Formula; Symmetry; System; Theory; Remark; Result
Si; -; palladium substitutional complexed with interstitial hydrogen, charge 0, spin 1/2, about C1 symmetry, nucleus: Si with 4 Si at 2.34 to 2.36 Å, 5.97 Å from the atom with the most spin; HSE06; -; "net spin on the atom (in its Voronoi cell) 0.034 electrons; net s spin on the atom (in its PAW sphere) 0.003 electrons; net p spin on the atom (in its PAW sphere) 0.012 electrons; net d spin on the atom (in its PAW sphere) 0.001 electrons"
4H-SiC; P63mc; B on Si's site, 4H polytype, charge 0, spin 1/2, on the hexagonal site of Si, about Cs symmetry, nucleus: Si with 4 C at 1.86 to 1.89 Å, 1.86 Å from the atom with the most spin; PBEsol on HSE06 geometries; -; net spin on the atom (in its Voronoi cell) 0.008 electrons
Ge; -; boron substitutional complexed with a lattice vacancy, at the measured lattice, charge 0, spin 1/2, about Cs symmetry, nucleus: Ge with 4 Ge at 2.45 to 2.46 Å, 4.09 Å from the atom with the most spin; r2SCAN on HSE06 geometries; sensitive to the k-mesh; net spin on the atom (in its Voronoi cell) 0.036 electrons
baddeleyite-type HfO₂; -; fluorine-for-oxygen substitution complexed with a vacancy on the oxygen sublattice, charge -2, spin 1/2, on the O site with 4 Hf at a mean 2.20 Å and the O site with 3 Hf at a mean 2.08 Å, about C1 symmetry, nucleus: Hf with 6 O at 2.06 to 2.32 Å, with the most spin; r2SCAN on HSE06 geometries; -; net spin on the atom (in its Voronoi cell) 0.217 electrons
β-Si₃N₄; -; titanium-for-silicon substitution, charge -2, spin 1, about Cs symmetry, nucleus: Si with 4 N at 1.72 to 1.74 Å, 4.66 Å from the atom with the most spin; r2SCAN on HSE06 geometries; -; net spin on the atom (in its Voronoi cell) 0.009 electrons
GaAs; -; vacancy on the arsenic sublattice complexed with interstitial hydrogen, charge +1, spin 1/2, about Cs symmetry, nucleus: Ga with 4 As at 2.45 to 2.47 Å, 4.09 Å from the atom with the most spin, mean of 2 alike; DD-PBE0 on HSE06 geometries; this charge is never the stable one; net spin on the atom (in its Voronoi cell) 0.019 electrons
alpha-quartz SiO₂; -; vanadium-for-silicon substitution, charge -1, spin 1, about C2 symmetry, nucleus: Si with 4 O at 1.61 to 1.62 Å, 4.39 Å from the atom with the most spin, mean of 2 alike; DD-PBE0 on HSE06 geometries; -; net spin on the atom (in its Voronoi cell) 0.000 electrons
InGaZnO₄; No. 10; selenium-for-oxygen substitution, Ga and Zn ordered in rows, charge +3, spin 1/2, on the O site with 1 Ga and 3 In at a mean 2.15 Å, about C1 symmetry, nucleus: Ga with 4 O at 1.81 to 1.93 Å and 1 Se at 2.63 Å, 2.63 Å from the atom with the most spin; r2SCAN on HSE06 geometries; this charge is never the stable one; net spin on the atom (in its Voronoi cell) 0.014 electrons